monoclinic Hg2MgTe3 in Cm, #8 by PET-OMat-S (machine-learned potential) → mean atomic volume 36.0 Å^3/atom
hexagonal aluminum monosulfide in P63/mmc, #194, P = 3 GPa by PET-OMAD-S+D3(BJ) (machine-learned potential) → mean atomic volume 19.2 Å^3/atom